Calculated properties

At the PET-MAD-S 1.6 (machine-learned potential) level, monoclinic ScGa2In3N6 (Cm) (remark: without LO-TO splitting) shows a highest Γ-point phonon frequency of 658 1/cm. At the DFT (LDA) level, RuO2 (P42/mnm) shows an electronic density of states near the Fermi level (within about 0.2 eV) of 0.571 states/eV per atom. At the DFT-r2SCAN level, rhombohedral KAgO (R3m) shows a formation energy from the elements of -0.54 eV atom⁻¹. According to DFT-PBEsol, a 2D form of ordered W0.5Mo0.5S2 (uniaxially strained by +0.75% along a shortest lattice vector) has a hole conductivity effective mass (directional harmonic mean) of 0.482 m₀, an E(ε) − E(0) of 0.612 meV/atom and a σ2D (uniaxial, tensile positive) of 1.020 N/m.